Computed values

formula  space group  theory  remark  Pugh's ratio B/G  longitudinal wave speed cL [km s⁻¹]  transverse elastic wave velocity vt [km s⁻¹]  average sound velocity [km s⁻¹]  ΘD [K]  minimum lattice thermal conductivity κ_min [W m⁻¹ K⁻¹]
rhombohedral NaLaSe2  No. 166  r2SCAN+rVV10  -  1.63  3.83  2.23  2.47  242  0.50
orthorhombic TiIrPd  No. 63  DFT (r2SCAN)  metallic, and in good metals electrons carry most of the heat  2.95  5.09  2.46  2.77  336  0.93